Within DD-RSH-CAM, C3H9ClSi [P2_1/m] (at 1 GPa) is found to have a calculated minimum direct energy gap of 9.797 eV.
strontium arsenide [P-3m1] was studied in HISS, where its calculated minimum direct energy gap equals 1.654 eV and its direction-averaged hole mass m_h (harmonic mean) equals 0.353 m_0.
HfSi5N8 [I-4] (+1% biaxial strain in the (001) plane) was studied in HSE06, where its calculated minimum direct energy gap equals 4.870 eV, its E_strain equals 1.970 meV atom⁻¹ and its ⟨σ_∥⟩ (tension positive) equals 3.157 GPa.
carbon tetrabromide [I-42m] (at 3 GPa) was studied in r²SCAN+D3(BJ), where its calculated minimum direct energy gap equals 2.784 eV.
Na3GaI4 [I4/mmm] was studied in HSE06, where its calculated minimum direct energy gap equals 2.764 eV.
Hg3Zn4Te7 [Cm] was studied in PBEsol, where its calculated minimum direct energy gap equals 0.222 eV.
LiSr2AuO4 [P4/mmm] (biaxial ε_∥ = -2%, (001) plane) was studied in LDA, where its calculated minimum direct energy gap equals 1.409 eV.
antifluorite magnesium germanide [Fm-3m] (uniaxial [001] strain of +2%) was studied in MN12-SX, where its calculated minimum direct energy gap equals 1.056 eV and its optical transition energy (median) equals 2.671 eV. As measured, unstrained Mg2Ge (fluorite, Fm-3m) has a smallest direct gap of 1.6 eV (Γ15 to Γ1 transition, from optical spectra).
Within TASK, Hf4ZrTiN4O6 [Cm] (at 6 GPa) is found to have a calculated minimum direct energy gap of 3.163 eV.
Within optB88-vdW, LuNbN2 [P6_3/mmc] (remark: doubtful: the gap is so narrow that the bands may be crossed or inverted) is found to have a calculated minimum direct energy gap of 0.171 eV.
Al2Se3 [I41md] was studied in GW (G0W0 from r²SCAN), where its calculated minimum direct energy gap equals 4.163 eV. In the lab, Al2Se3 (defect wurtzite, P63mc) shows a band gap of 3.1 eV (300 K).
Sr2Ca2Sb2Se [I4/mmm] was studied in MN12-SX, where its calculated minimum direct energy gap equals 1.722 eV.